DFT results

1. α-cristobalite SiO2(101) with 4.9 single silanols per nm², C atom (in a molecule with no bond to the surface; bonded to 2 O and C) of intact adsorbed acetic acid, coverage 0.61 per nm²: r2SCAN+rVV10 shortest bond length C-O 1.23 Å, longest bond length C-O 1.31 Å, bond length C-C 1.49 Å, height above the adsorbate-free surface's top heavy atom 1.8 Å